rev-vdW-DF2 gives Ga<sub>2</sub>Mg in P-62m (remark: doubtful: it includes the strain energy of another functional's geometry) an E<sub>f</sub> of -0.02 eV/atom. Experiment gives Ga2Mg (phase not stated) a formation enthalpy of -0.09575 eV/atom (derived from measured fusion and liquid mixing enthalpies, fusion and mixing calorimetry).